DFT results

[B3LYP-D4/C-PCM with no outer waters] [Co(C2O4)(H2O)4]⁺ in aqueous solution, octahedral, singlet, ligand bound by 2 carboxyl O; ligand, in any protonation state: oxalate: highest harmonic wavenumber = 3774 cm-1
[ωB97M-V//ωB97X-D3(BJ)] gas-phase electron-impact dissociative ionization SbBr + e⁻ → Sb⁺ + Br + 2e⁻ (remark: not checked against measurements; an atom's spin-orbit lowering may be too small): thermochemical threshold energy at 0 K = 11.16 eV
[r2SCAN on HSE06 geometries] alpha-Al2O3 in R-3c, interstitial Fe, charge 0, spin 1, about S6 symmetry, nucleus: Al with 6 O at 1.85 to 1.98 Å, 2.79 Å from the atom with the most spin, mean of 6 alike: quadrupole coupling eQVzz/h of ²⁷Al = 1.76 MHz, net spin on the atom (in its Voronoi cell) = -0.003 electrons
[r2SCAN on r2SCAN+rVV10 geometries] Si(100)-(2×1), with one F on each dimer atom, surface Si atom (bonded to F and 3 Si, and to N of the adsorbate; 1.3 Å below the adsorbate-free surface's top heavy atom) beside intact adsorbed N2H4, coverage 0.85 per nm²: Bader charge of Si (ground state) = 1.29 e, Bader charge of Si (with the core hole, counting its charge) = 0.12 e
[HSE] Al3YN4 in Cm, no. 8, Zn substituting for Al, alloy with ordered site occupancy, 2a crystallographic site with 4 adjacent nitrogen atoms, 1.96 Å away on average (remark: the host's gap may be too narrow; not checked against measurements): transition level above valence band (0/-1) = 0.68 eV, transition level below conduction band (0/-1) = 3.06 eV
[DD-PBE0] hydrogen interstitial defect in amorphous In-Ga-Zn oxide of metal composition In:Ga:Zn = 1:3:6, averaged across samples (remark: a learned potential made the glass; not checked against measurements): transition level below conduction band (+1/-1, between each charge's most stable site, counting only the hydride at -1) = -0.06 eV
[RPBE ΔSCF on r2SCAN+rVV10 geometries] clean (111) surface of copper, Cl atom (in Cl5Si2; bonded to Si, and to Cu of the surface) of reacted Si2Cl6 (split into Cl5Si2 (on Cu) and Cl (on Cu)), adsorbed at a surface density of 1.14 × 10¹⁴ per cm² (remark: its lab check passed, but had no case like this; other products may be lower): core-level Cl 2p3/2 binding energy (from the Fermi level, calibrated to one measured line) = 199.64 eV
[r2SCAN ΔSCF] amorphous HfO2 capacitor with Ti3AlC(001) electrodes, O atom (bonded to 1 Al at 1.82 Å, 2 Ti at 1.99 to 2.23 Å and 1 Hf at 2.08 Å; 1.0 Å outside the electrode's outer plane) in a stack (remark: atoms' shifts narrowly missed their lab check; one small model of the interface; the stack's own moments are left out; the oxide's binding energies are probably too high): core-level O 1s binding energy (from the Fermi level, calibrated to one measured line) = 531.08 eV
[PBE0-D3(BJ)//ωB97X-D3(BJ)] gas-phase bond fission of HNiPr2 yielding (CH3)2CHNHC(CH3)2 + H, parent molecule: diisopropylamine (remark: not checked against measurements): bond dissociation energy at 0 K = 3.57 eV
[PBEsol ΔSCF on r2SCAN geometries] monoclinic HfO2 in P21/c, Sn on Hf's site next to interstitial N, charge -3, on the O site with 3 Hf at 2.04 to 2.14 Å, atom: N with 3 Hf at 2.12 to 2.24 Å, 1 Sn at 2.14 Å and 5 O at 2.45 to 2.74 Å, part of the defect (remark: such values missed their lab check): core-level N 1s binding-energy shift (relative to N on O's site at charge -1) = -0.60 eV
[r²SCAN] am-InGaZnO4, H atom (neighbours Zn at 1.67 Å (which has 3 O), Zn at 1.68 Å (3 O); nearest O at 2.61 and 2.72 Å) at interstitial H (charge -1; as H on metal; nearest metals Zn at 1.7 Å, Zn at 1.7 Å, In at 2.6 Å, Ga at 3.3 Å and Zn at 3.3 Å) (remark: such values missed their lab check, which had only other elements; a learned potential made the glass; usually not the lowest form at this charge): quadrupole coupling C_Q of ²H = 0.069 MHz, field-gradient asymmetry η = 0.23
[HSE06-D3(BJ)//r2SCAN+rVV10 with a CCSD(T) cluster correction] low-cristobalite SiO2(101) carrying 4.9 single silanol (≡Si–OH) sites per nm², etch step (*CH2)SiF2(CH3) + HF(g) + NH3(g) → *CH3 + NH3(g) + SiF3(CH3)(g) (HF breaking the last Si-C back bond, with NH3 as the proton's relay), periodic slab with a lateral area of 1.63 nm² (remark: r2SCAN+rVV10 missed its lab check on barriers; a higher saddle may lie on the way; a lower adsorbed state, with the proton already passed, may exist; the saddle covers only a later part of the step): activation barrier (from the adsorbed state) = 1.58 eV
[RPBE] silicon segregated at the Ru(0001)∥N-terminated wz-AlN(000-1) coincidence interface, area per solute 0.76 nm², supercell with 4:3 surface cells, rotation angle 30°, in-plane strains in AlN of 0.5% and 0.5% (remark: not checked against measurements; an idealized interface, with no sites tried inside the AlN): segregation energy from a substitutional site in bulk Ru (negative if bound) (most stable site) = -0.83 eV
[transition-state theory on optB88-vdW//r2SCAN+rVV10] bare molybdenum(110), MoCl5 adsorbed on a full inhibitor layer of 1-hexyne (bound by BuCCH → C6H9* + ½ H2; 5.9 per nm²), lateral cell area: 1.54 nm² (remark: not checked against measurements; the adsorbed precursor is ionized, so this holds only at about one per cell; with estimated vibrations): Arrhenius activation energy of molecular desorption (400 °C) = 1.00 eV, log10 of the rate constant of molecular desorption in s⁻¹ (250 °C) = 7.1, log10 of the rate constant of molecular desorption in s⁻¹ (400 °C) = 9.3, log10 of the rate constant of molecular desorption in s⁻¹ (550 °C) = 10.7
[r2SCAN+SOC + Boltzmann transport with a constant mean free path] ScIr3Si7 in R-3c, r2SCAN structure (remark: the same calculation in r2SCAN missed its lab check; its Fermi surface is small, so slight doping could change this greatly; the mean Hall coefficient's sign depends on the scattering that is assumed): ordinary weak-field Hall coefficient at 295 K (negative if electron-like) (field along a) = -45.6 ×10⁻¹⁰ m³/C, ordinary weak-field Hall coefficient at 295 K (negative if electron-like) (field along c) = -223 ×10⁻¹⁰ m³/C, ordinary weak-field Hall coefficient at 295 K (negative if electron-like) (averaged over directions) = -105 ×10⁻¹⁰ m³/C
[HSE06 on r2SCAN+rVV10 geometries] polar orthorhombic (Pca21) Hf0.5Zr0.5O2 with Sc on 6.25% of the cation sites and compensating vacancies on 1.56% of the O sites, clamped to the polar phase's (111) plane at 0% biaxial strain, in its own lowest orientation, one quasi-random Hf15Zr15Sc2O63 cell (remark: not checked against measurements): highest filled level relative to the polar Pca21 film's (aligned at the anions) = 0.00 eV, lowest empty level relative to the polar Pca21 film's (aligned at the anions) = 0.00 eV
[r2SCAN-D4//PBE0-D3(BJ)] gas-phase reaction Rh(thd)(cod) + NH3 → Rh(NH2)(cod) + Hthd, cod: 1,5-cyclooctadiene, thd: 2,2,6,6-tetramethyl-3,5-heptanedionato (remark: not checked against measurements): reaction enthalpy at 298 K = 175.8 kJ/mol
[CCSD(T)//ωB97X-D3(BJ)] the gas-phase dissociative ionization e⁻ + RuHCl3 → RuHCl2⁺ + Cl + 2 e⁻ (remark: not checked against measurements; some of this molecule's thresholds have a large triples correction; a ground state's spin is unsure): thermochemical threshold energy at 0 K = 12.14 eV
[r²SCAN] oxygen interstitial defect in amorphous In-Ga-Zn oxide of metal composition In:Ga:Zn = 1:4:1, charge 0, as a peroxide ion, with O bonded to Ga at 1.91 Å, Zn at 1.94 Å, and O bonded to Ga at 1.86 Å, In at 2.26 Å (remark: a learned potential made the glass): O-O bond length = 1.468 Å, highest harmonic wavenumber of the defect's atoms, with the host held = 906 cm-1, mean Bader charge of that O = -0.70 e
[r2SCAN-D4//ωB97X-D3(BJ)] gas-phase reaction e + Ir(CO)(NH3) → CO⁺ + Ir(NH3) + 2e (remark: not checked against measurements): thermochemical threshold energy at 0 K = 17.74 eV
[scalar-relativistic PBE0] single gas-phase pair of neutral Li and Al atoms, collision treated classically, repulsive wall only, lowest state found, as a function of relative translational energy (remark: not checked against measurements): momentum-transfer cross section (at 100 eV) = 1.34 Å², momentum-transfer cross section (at 300 eV) = 0.626 Å², momentum-transfer cross section (at 1000 eV) = 0.202 Å², momentum-transfer cross section (at 3000 eV) = 0.0608 Å²
[RPBE-D3//r2SCAN+rVV10] TaF5 adsorbed on bare anatase TiO2(101), coverage 0.86 per nm², intact (remark: not checked against measurements; counts from the monomer, though the vapour can be largely dimers): adsorption energy (negative if bound) = -1.56 eV
[ωB97M-V/SMD//B3LYP-D4] reaction in which H2O2 in water oxidizes the germanium–silicon bond of the SiGe model cluster GeH(SiH3)2-SiH3, 3 extra explicit waters, c(etchant) = 1 mol/L, oxidation in one step (remark: this method missed its lab check): Gibbs energy of the reactant complex relative to the separated reactants (25 °C) = 29.0 kJ/mol, Gibbs energy of the transition state relative to the separated reactants (Ge-O forms, Si-O forms, Ge-Si breaks, O-O breaks and 4 H transfers, 25 °C) = 129.8 kJ/mol, Gibbs energy of the product complex relative to the separated reactants (25 °C) = -389.7 kJ/mol
[r2SCAN+rVV10 on rescaled rev-vdW-DF2 geometries] Cu-substituted ZrSi2(021) (Si-terminated, one Si → Cu, site depth 5.3 Å), axes c < a < b (remark: the same calculation in rev-vdW-DF2 missed its lab check on pure metals): substitution energy (Cu taken from solid Cu, Si returned to solid Si) = 1.10 eV
[PBE0-D3(BJ)] gaseous NbF5: dipole moment = 0.01 D, HOMO energy = -12.27 eV, calculated HOMO-LUMO gap = 8.92 eV, zero-point energy = 29.9 kJ/mol, standard entropy at 298 K = 344 J/(mol K), harmonic wavenumber of the strongest infrared band = 741 cm-1
[LAK on r2SCAN geometries] amorphous In-Ga-Zn-O (In:Ga:Zn = 10:1:1), O atom (bonded to 4 In; 3.37 Å from the defect) at interstitial H (charge -1; as a hydroxyl; nearest metals In at 2.5 Å, In at 2.8 Å, In at 2.8 Å, Ga at 2.8 Å and Zn at 2.9 Å) (remark: such values missed their lab check; a learned potential made the glass; it may ionize in a larger cell; metals trap two of the electrons, and in HSE06 such forms are almost never as stable as charge +1; includes a lasting rearrangement of the glass): quadrupole coupling C_Q of ¹⁷O = 2.99 MHz
[HSE] O vacancy with added N near the amorphous Al2O3/amorphous InGaZnO4 interface, 0.7 Å into the a-InGaZnO4 from interface 2 (remark: one site in one model; this method missed its lab check): isotropic N-14 hyperfine coupling of the atom with the most spin (charge state +2) = 42.6 MHz
[harmonic transition-state theory on r2SCAN+rVV10//rev-vdW-DF2] SiClCH3(a) → CH3(a) + SiCl(a) on the ruthenium (0001) surface (remark: the same calculation in rev-vdW-DF2 missed its lab check on barriers): log10 of the forward rate constant in s⁻¹ (200 °C) = 5.5, log10 of the forward rate constant in s⁻¹ (300 °C) = 6.7, log10 of the forward rate constant in s⁻¹ (400 °C) = 7.6, log10 of the backward rate constant in s⁻¹ (300 °C, per site at unit coverages) = 5.2
[scalar-relativistic PBE0] single gas-phase pair of neutral Se and Sr atoms, b = 0 trajectory on the lowest electronic state found, as a function of relative translational energy (remark: not checked against measurements): distance of closest approach (at 1 eV) = 1.973 Å, distance of closest approach (at 3 eV) = 1.890 Å, distance of closest approach (at 10 eV) = 1.703 Å, distance of closest approach (at 30 eV) = 1.442 Å, distance of closest approach (at 100 eV) = 1.132 Å, distance of closest approach (at 300 eV) = 0.860 Å
[ωB97M-V//ωB97X-D3(BJ)] the gas-phase dissociative ionization e⁻ + TiF(OH) → TiF⁺ + OH + 2 e⁻ (remark: not checked against measurements; unsure, as CCSD(T) disagrees): thermochemical threshold energy at 0 K = 12.02 eV
[ωB97X-D3(BJ)] gaseous CrO2(OH)2⁻, doublet, anion of: dihydroxodioxochromium: shortest Cr-O distance (center to ligand) = 1.586 Å, longest Cr-O distance (center to ligand) = 1.851 Å, smallest O-Cr-O angle = 93 degrees, largest O-Cr-O angle = 117 degrees
[rev-vdW-DF2] Cs single atom on defective free-standing 1H-TaS2 monolayer with one missing Ta atom, adatom at its binding site (remark: the same calculation in r2SCAN+rVV10 missed its lab check): distance from the sheet's mid-plane = 4.27 Å